Computed values

- a-Al2O3 (7.2 OH/nm²), reaction O-H* + HfCl4 → O-HfCl3* + HCl at a full inhibitor layer of butylphosphonic acid (bound by BuPO3H2 + OH* → PC4H10O3* + H2O; 5.4 per nm²), less one molecule per cell,, 1.11 nm² supercell, gas pressure 10 Pa: transition-state theory on ωB97M-V//r2SCAN+rVV10 (remark: not checked against measurements; from a constrained structure, not a true saddle; one patch of a glass that a learned potential made; the products lie above the transition state; the reference layer relaxed to a lower form; the slab has a lower form; the top may be a constrained point on the way into the layer; with estimated vibrations) log10 of the rate constant of the reaction from the adsorbed state in s⁻¹ (250 °C) 5.5
- a-InGaZnO4 (cooling rate 3 K/ps), O atom (bonded to 1 In, 2 Ga and 1 Zn; 3.20 Å from the defect) at an O vacancy holding one H (charge -1; as H on metal; the missing O was bonded to 3 In; nearest metals In at 1.6 Å, In at 2.1 Å, In at 2.2 Å, Ga at 2.9 Å and Ga at 3.5 Å): r²SCAN (remark: such values missed their lab check; a learned potential made the glass; metals trap two of the electrons, and in HSE06 such forms are almost never as stable as charge +1) quadrupole coupling C_Q of ¹⁷O -1.69 MHz, field-gradient asymmetry η 0.79
- dissociation of adsorbed SiHF2 into adsorbed SiHF and F on the Co/Si-terminated CoSi(100) surface: RPBE//rev-vdW-DF2 activation barrier from the adsorbed reactant 0.73 eV
- gas-phase EI fragmentation pathway ReO3(NH2) + e⁻ → ReO2(NH2) + O⁺ + 2e⁻: ωB97M-V//ωB97X-D3(BJ) (remark: not checked against measurements) thermochemical threshold energy at 0 K 19.37 eV